DFT results

formula; functional; remark; B-C separation at the saddle point for the dissociating bond [Å]; net Bader charge of the adsorbate at the transition state [e]; ZPE difference between transition state and initial state [eV]
reaction BC* → B* + C* on Si-terminated C54-TiSi2(111); rev-vdW-DF2; "the saddle has no imaginary mode on a rigid slab; the surface itself rearranges"; 2.31; -3.58; -0.04